PET-OMAD-S (machine-learned potential) run on InGaS3 [R3c] finished: volume = 20 Å³/atom
MACE-MPA-0+D3(BJ) (machine-learned potential) run on Ba2 Hf1 O12 Sr2 Zr3 [P4mm] finished: volume = 15 Å³/atom